{"compound": "wurtzite GaN", "space_group": "P63mc", "system": "P on N's site next to interstitial Ga, charge +3, Cs symmetry, local vibrational mode: the 2nd highest of 3, in a phonon gap", "method": "r2SCAN meta-GGA", "inclination to the c axis of the motion of the phosphorus atom in the defect [degrees]": 24}